barium scandium tantalum selenide (Ba2ScTaSe6) (space group R-3m, no. 166) by hybrid DFT (HSE06) → calculated minimum vertical gap between the valence and conduction bands 0.22 eV, calculated band gap with SOC 0.22 eV, calculated direct band gap with SOC 0.22 eV
C15H11IO2S (space group P-1) by hybrid DFT (HSE06) → calculated minimum vertical gap between the valence and conduction bands 3.49 eV, calculated band gap with SOC 3.44 eV, calculated direct band gap with SOC 3.47 eV
KCuO (space group I4/mmm) by hybrid DFT (HSE06) → calculated minimum vertical gap between the valence and conduction bands 2.92 eV, calculated band gap with SOC 2.89 eV
potassium magnesium titanium chloride (KMgTiCl6) (space group C2/c, no. 15) by hybrid DFT (HSE06) → calculated minimum vertical gap between the valence and conduction bands 2.77 eV
K3LaY2Se6 (space group C2/m) by hybrid DFT (HSE06) → calculated minimum vertical gap between the valence and conduction bands 3.26 eV, calculated band gap with SOC 2.70 eV, calculated direct band gap with SOC 3.21 eV
Li2BeSiTe4 (space group I-4) by hybrid DFT (HSE06) → calculated minimum vertical gap between the valence and conduction bands 2.61 eV, calculated band gap with SOC 1.93 eV, calculated direct band gap with SOC 2.39 eV
K2NaNbOF5 (space group I4mm, no. 107) by DFT (r2SCAN) → calculated minimum vertical gap between the valence and conduction bands 1.82 eV
CsPH2Cl8 (space group P-1, no. 2) by r2SCAN+rVV10 → calculated minimum vertical gap between the valence and conduction bands 2.50 eV
C12H7LaN2O7 (space group Cc, no. 9) by hybrid DFT (HSE06) → calculated minimum vertical gap between the valence and conduction bands 3.07 eV, calculated band gap with SOC 3.07 eV
WMo2Te2Se4 (space group P3m1) by hybrid DFT (HSE06) → calculated minimum vertical gap between the valence and conduction bands 0.97 eV, calculated band gap with SOC 0.78 eV, calculated direct band gap with SOC 0.78 eV
Ca2SeBr2 (space group P-3m1) by hybrid DFT (HSE06) → calculated minimum vertical gap between the valence and conduction bands 4.90 eV, calculated band gap with SOC 4.10 eV, calculated direct band gap with SOC 4.85 eV
lithium gallium uranium bromide (LiGaUBr6) (space group P-31c, no. 163) by hybrid DFT (HSE06) → calculated minimum vertical gap between the valence and conduction bands 2.36 eV
Na10Be4Si4O17 (space group P-43m) by hybrid DFT (HSE06) → calculated minimum vertical gap between the valence and conduction bands 6.32 eV, calculated band gap with SOC 5.88 eV
C17H17N3O3 (space group P-1, no. 2) by hybrid DFT (HSE06) → calculated minimum vertical gap between the valence and conduction bands 3.85 eV, calculated band gap with SOC 3.78 eV
Cs2Pa3NpO12 (space group R-3m) by hybrid DFT (HSE06) → calculated minimum vertical gap between the valence and conduction bands 2.72 eV, calculated band gap with SOC 2.33 eV, calculated direct band gap with SOC 2.33 eV
strontium lead telluride (SrPbTe2) (space group P4/mmm, no. 123) by hybrid DFT (HSE06) → calculated minimum vertical gap between the valence and conduction bands 1.54 eV, calculated band gap with SOC 0.52 eV, calculated direct band gap with SOC 0.52 eV
cesium lead vanadium sulfide (CsPbVS4) (space group P21/m, no. 11) by hybrid DFT (HSE06) → calculated minimum vertical gap between the valence and conduction bands 2.57 eV, calculated band gap with SOC 2.39 eV, calculated direct band gap with SOC 2.49 eV
gallium titanium oxide (Ga2TiO5) (space group P21, no. 4) by hybrid DFT (HSE06) → calculated minimum vertical gap between the valence and conduction bands 4.84 eV, calculated band gap with SOC 4.84 eV
rubidium lanthanum scandium selenide (Rb3LaSc2Se6) (space group C2/m, no. 12) by r2SCAN+rVV10 → calculated minimum vertical gap between the valence and conduction bands 2.45 eV
C13H7Cl3O3 (space group P-1, no. 2) by hybrid DFT (HSE06) → calculated minimum vertical gap between the valence and conduction bands 3.12 eV, calculated band gap with SOC 3.12 eV
potassium silver zirconium sulfide (KAg3ZrS4) (space group P-43m, no. 215) by hybrid DFT (HSE06) → calculated minimum vertical gap between the valence and conduction bands 3.10 eV, calculated band gap with SOC 2.38 eV
C14H28MnN6O4S2 (space group P-1, no. 2) by hybrid DFT (HSE06) → calculated minimum vertical gap between the valence and conduction bands 4.85 eV
NaCoBr3 (space group Ama2) by hybrid DFT (HSE06) → calculated minimum vertical gap between the valence and conduction bands 4.01 eV
FeOF (space group P41212, no. 92) by hybrid DFT (HSE06) → calculated minimum vertical gap between the valence and conduction bands 3.60 eV
cesium silver thorium sulfide (CsAgThS3) (space group Cmcm, no. 63) by hybrid DFT (HSE06) → calculated minimum vertical gap between the valence and conduction bands 3.35 eV, calculated band gap with SOC 3.32 eV, calculated direct band gap with SOC 3.35 eV
C10H13N3O6 (space group P1) by hybrid DFT (HSE06) → calculated minimum vertical gap between the valence and conduction bands 3.93 eV, calculated band gap with SOC 3.93 eV
C6I2F4 (space group P21/c, no. 14) by hybrid DFT (HSE06) → calculated minimum vertical gap between the valence and conduction bands 4.03 eV, calculated band gap with SOC 3.99 eV, calculated direct band gap with SOC 3.99 eV
cesium telluride (Cs2Te) (space group Pnma, no. 62) by hybrid DFT (HSE06) → calculated minimum vertical gap between the valence and conduction bands 2.65 eV, calculated band gap with SOC 2.51 eV, calculated direct band gap with SOC 2.51 eV [experiment: band gap 3.3 eV]
terbium copper tin selenide (Tb3CuSnSe7) (space group P63, no. 173) by DFT (r2SCAN) (remark: 4f levels left out) → calculated minimum vertical gap between the valence and conduction bands 1.38 eV, calculated band gap with SOC 1.31 eV, calculated direct band gap with SOC 1.31 eV
C16H18Br2N2NiO2S4 (space group P-1) by r2SCAN+rVV10 → calculated minimum vertical gap between the valence and conduction bands 1.93 eV
Ag2CdSiTe4 (space group I-42m, no. 121) by GW (G0W0 from r2SCAN) → calculated minimum vertical gap between the valence and conduction bands 1.20 eV, quasiparticle weight at the valence band maximum 0.75, quasiparticle renormalization factor Z at the CBM 0.77, calculated band gap with SOC 1.01 eV, calculated direct band gap with SOC 1.01 eV
Ba3CaTc2O9 (space group P-3m1) by hybrid DFT (HSE06) → calculated minimum vertical gap between the valence and conduction bands 1.40 eV